* Hf2Ir [I4/mmm], (100) surface, 4.9 Å film: DFT (PBEsol) electron work function 4.11 eV